r2SCAN+rVV10 run on initially bare 4H-SiC(11-20), after adsorbing 1.9 I per nm², 1.07 nm² cell (remark: from a provisional projection) finished: bond-averaged I-Si ICOHP for added I atoms with Si coordination number 1 = -5.51 eV, avg. I-Si bond order from ICOBI, added I on 1 Si = 0.91